Computed values

MgPdPtCu (space group F-43m)
functional: r²SCAN
density: 11.35 g/cm³
cohesive energy: 4.36 eV/atom
states at Fermi level: 0.19 per eV per atom

Cs3Mo2F9 (space group R3m)
functional: GGA-PBE
formation energy: -2.61 eV/atom

Li3Rh2Si2 (space group I-43m)
functional: r²SCAN
net magnetic moment: 0.00 μB/atom

W7Fe3N12 (space group C2/m)
functional: r²SCAN
formation energy: -0.47 eV/atom